DFT results

compound  theory  remark  nearest-neighbor Nb–S distance in charge state -1 [Å]  Q_B(Nb) at q = -1 [e]  nearest-neighbor Cl–W distance in charge state -1 [Å]  Q_B(Cl) at q = -1 [e]
Nb on W's site beside Cl on S's site in free-standing monolayer 2H-WS2  HSE06  such sites, shapes and spins missed their lab check  2.44  1.67  2.49  -0.59